First-principles data

formula  symmetry  case  method  remark  result
4H-SiC  -  Si-site W, 4H polytype, charge +1, spin 1/2, on the quasi-cubic site of Si, about Cs symmetry, nucleus: C with 3 Si at 1.89 to 1.91 Å and 1 W at 2.01 Å, 2.01 Å from the atom with the most spin  r²SCAN on HSE06 geometries  in a test radical the isotropic part was over 25% off the all-electron value  A_iso(¹³C) -12.1 MHz; ¹³C anisotropic hyperfine parameter b (A∥ = a + 2b) 1.71 MHz
C  Fd-3m  vacancy–vacancy complex (V_{C}–V_{C}), charge 0, spin 1, about C2 symmetry, nucleus: C with 4 C at 1.54 to 1.55 Å, 2.43 Å from the atom with the most spin, mean of 2 alike  PBEsol on HSE06 geometries  the ground state is unsure; may be spin-contaminated  A_iso(¹³C) 8.56 MHz; ¹³C anisotropic hyperfine parameter b (A∥ = a + 2b) 1.20 MHz; spin-up minus spin-down electron count in the atom's Voronoi cell 0.019 electrons